Simulation summary

orthorhombic Na$_{2}$SnS$_{2}$Te [Imm2] by DFT (PBEsol) -> enthalpy of formation -0.71 eV per atom
tetragonal BaAl$_{2}$ZrO$_{6}$ [I$\bar{4}$2m] by DFT (PBEsol) -> enthalpy of formation -3.00 eV per atom
orthorhombic Nb$_{4}$Mo$_{2}$Si$_{3}$Ge [Immm] by PET-OMat-S (machine-learned potential) -> enthalpy of formation -0.48 eV per atom
half-Heusler NbIrGe [F$\bar{4}$3m] by PET-OMat-S (machine-learned potential) -> enthalpy of formation -0.59 eV per atom
ZnIn2SnAs4 [I-42m] by DFT (PBEsol) -> enthalpy of formation -0.17 eV per atom
cubic LaSn$_{2}$TaO$_{6}$ [Fm$\bar{3}$m] by SCAN -> enthalpy of formation -2.23 eV per atom
tetragonal Mo$_{4}$NbN$_{4}$ [I4/m] by r2SCAN+SOC -> enthalpy of formation -0.50 eV per atom
trigonal Sc$_{6}$O$_{6}$SeS$_{2}$ [P$\bar{3}$1m] by r2SCAN meta-GGA -> enthalpy of formation -3.31 eV per atom
monoclinic Ba$_{3}$In$_{2}$P$_{4}$ [C2/c] by r2SCAN meta-GGA -> enthalpy of formation -1.02 eV per atom
La2RhCuB2N2 [P-4m2] by PET-OMat-S (machine-learned potential) -> enthalpy of formation -0.99 eV per atom
monoclinic Li$_{3}$Y$_{3}$Pd$_{2}$PtSi$_{3}$ [Cm], ordered Cm structure by SOGGA11 -> enthalpy of formation -0.83 eV per atom
monoclinic Hf$_{2}$Co$_{3}$Ni$_{4}$ [C2/m] by r2SCAN meta-GGA (remark: doubtful: it includes the strain energy of another functional's geometry) -> enthalpy of formation -0.37 eV per atom
Co3FePdNi3 [P4mm] by DFT (PBEsol) -> enthalpy of formation 0.04 eV per atom
hexagonal Co$_{2}$Sn$_{3}$ [P6$_{3}$/mmc] by BEEF-vdW (remark: doubtful: it includes the strain energy of another functional's geometry) -> enthalpy of formation 0.05 eV per atom
cubic CsYbBr$_{3}$ [Pm$\bar{3}$m] by r2SCAN+SOC -> enthalpy of formation -2.44 eV per atom
rhombohedral Bi$_{3}$InS$_{6}$ [R3m] by MACE-MPA-0+D3(BJ) (machine-learned potential) -> enthalpy of formation -0.53 eV per atom